Simulation summary

one O2 molecule on free-standing pristine graphene, dissociated and chemisorbed by r2SCAN+rVV10 (remark: bonds of the sheet break open; one such state, which may not be the lowest) → d(COM–sheet mid-plane) 0.00 Å, Bader charge of the molecule's atoms together -2.24 e, closest O(molecule)···C(sheet) contact 1.23 Å, O-O distance between the molecule's formerly bonded atoms 3.601 Å, maximum displacement of the membrane atoms 0.92 Å, net spin magnetisation 0.00 μB